Task: estimate the SevenNet-0 (machine-learned potential) result for the V-Mn-Zn-Cd compound V$_3$Mn$_6$ZnCd$_2$ (space group Cmmm, #65) (remark: doubtful: it relaxed to a cell whose proportions differ from the given one's by over 8%).
Answer: atomic volume 13.9 Å3/atom

Q: What does DFT-HSE06 give for CsRbH2Br4 (space group I422)?
A: The atomic volume is 34.2 Å3/atom.

Q: What does SevenNet-0 (machine-learned potential) give for the lithium tin lead bromide Li$_2$SnPbBr$_6$ (space group Pm, #6)?
A: The atomic volume is 35.5 Å3/atom.

Q: What does Stillinger-Weber (force field) give for the cadmium mercury zinc telluride Cd$_2$Hg$_2$ZnTe$_5$ (space group Cm, #8)?
A: The atomic volume is 32.7 Å3/atom.